Calculated properties

crystal, symmetry, case, theory, remark, result
"one titanium atom on an unsupported, defect-free monolayer of 1T-PtS2", -, -, r²SCAN+rVV10, not checked against measurements; may not be converged; a trap on the path costs more to leave, through-plane migration barrier across the sheet from the landing site 0.47 eV
gaseous YCl2(OEt), -, name: dichloro(ethoxo)yttrium, ωB97X-D3(BJ), -, Hirshfeld charge q(Y) 0.91 e; Hirshfeld charge on each Cl atom -0.33 e; Hirshfeld fragment charge of the ethoxido ligand -0.26 e
gas-phase dissociative ionization e⁻ + B(vinyl)Cl2 → B(vinyl)Cl⁺ + Cl + 2 e⁻, -, -, ωB97M-V//ωB97X-D3(BJ), not checked against measurements, 0 K thermochemical limit for the reaction 11.81 eV
aqueous oxidation of the Si-Si bond of Si(OSiH3)3-SiH3 (a cluster model of silicon under its native oxide) by peracetic acid, -, "extra explicit H2O: 3, etchant: 1 mol/L, reaction type: multistep oxidation", r²SCAN-D4/SMD//B3LYP-D4, this method missed its lab check, ΔG‡ at 25 °C (maximum rise in G from the reactants or any prior minimum) 65.4 kJ mol⁻¹; log10 of the Eyring rate constant per bond (s⁻¹) at 25 °C and 1 M etchant 1.3
ZrC, Fm-3m, "cleavage on the (111) plane, cut between atomic planes 1.36 Å apart, with Zr outermost on one side and C on the other", PBEsol on rescaled r²SCAN geometries, not checked against measurements; may be of another magnetic state, "unrelaxed work of separation (both surfaces combined) 11.01 J m⁻²; ideal cleavage strength (rigid separation, estimated at the opening where the r2SCAN stress peaks) 66.2 GPa"
[CrF2(OH)(H2O)3](aq), -, "quartet state, octahedral geometry", ωB97M-V/SMD//B3LYP-D4 with no outer waters, -, Cr IAO atomic charge 1.57 e; average IAO charge per F ligand -0.72 e; mean IAO charge of the aqua ligands 0.15 e; IAO partial charge of the OH ligand -0.61 e; charge of the most positive hydrogen atom in the intrinsic atomic orbital basis 0.438 e; Cr spin population 2.85
isolated system of one neutral yttrium atom and one neutral tungsten atom, -, "lowest potential curve found, separated-atom asymptote set to zero", scalar-relativistic ωB97M-V, not checked against measurements, two-body interaction energy at 0.35 Å separation 9739.3 eV; two-body interaction energy at 0.4 Å separation 6687.3 eV; two-body interaction energy at 0.45 Å separation 4704.5 eV; two-body interaction energy at 0.5 Å separation 3332.3 eV; two-body interaction energy at 0.6 Å separation 1747.2 eV; two-body interaction energy at 0.7 Å separation 994.1 eV
In-Ga-O in the amorphous phase (In:Ga at. ratio 1:1), -, "O atom (bonded to 2 In; 3.74 Å from the defect) at an O vacancy holding one H (charge +1; as H on metal; the missing O was bonded to 3 In; nearest metals In at 2.0 Å, In at 2.1 Å, In at 2.5 Å, Ga at 3.2 Å and In at 3.5 Å)", LAK on r²SCAN geometries, such values missed their lab check; a learned potential made the glass, ¹⁷O quadrupole coupling constant (C_Q) 5.25 MHz
"amorphous mixed oxide of indium, gallium and zinc in the atomic proportions 3:2:1", -, "H atom (of a hydroxyl; nearest O at 0.975 and 1.86 Å; its O has Zn at 2.05 Å (which has 5 O), In at 2.16 Å (6 O), In at 2.63 Å (6 O)) at interstitial H (charge +1; as a hydroxyl; nearest metals Zn at 2.4 Å, Ga at 2.5 Å, In at 2.6 Å, In at 2.9 Å and Ga at 3.0 Å)", HSE06 on r²SCAN geometries, "such values missed their lab check, which had only other elements; a learned potential made the glass", ²H quadrupole coupling constant C_Q 0.262 MHz; electric field gradient asymmetry parameter 0.05
hydroxylated monoclinic ZrO2 (-111) surface with a bridging OH density of 4.5 nm⁻², -, "reaction C3H9OSi* + H2 → C3H10OSi + H* at a full inhibitor layer of (dimethylamino)trimethylsilane (bound by SiMe3(NMe2) + H* → SiC3H9* + C2H7N; 3.0 per nm²), 1.33 nm² supercell", r²SCAN+rVV10, -, "d_TS(H–O) of the bond formed in the reaction 1.20 angstrom; d_TS(H–Zr) of the bond formed in the reaction 2.11 angstrom; H-H distance at the transition state, for a bond that the reaction breaks 1.03 angstrom; d_TS(O–Zr) of the bond cleaved in the reaction 2.47 angstrom; TS imaginary frequency (lower bound) 601 cm-1; ZPE correction to E_TS (reference: separated reactants) 0.10 eV"
gaseous BHI⁺, -, "singlet, cation of: hydridoiodoboron", ωB97X-D3(BJ), -, harmonic frequency 1 of 4 (lowest to highest) 686 cm-1; harmonic frequency 2 of 4 (lowest to highest) 686 cm-1; harmonic frequency 3 of 4 (lowest to highest) 835 cm-1; harmonic frequency 4 of 4 (lowest to highest) 2844 cm-1
"bis(N,N'-diisopropylacetamidinato)manganese adsorbed on hydroxylated α-Al2O3(0001), with 15.3 bridging OH per nm²", -, 0.73 intact molecules per nm², ωB97M-V//r²SCAN+rVV10, not checked against measurements, "adsorption energy, defined as E(adsorbate/surface) − E(surface) − E(free adsorbate) -1.39 eV"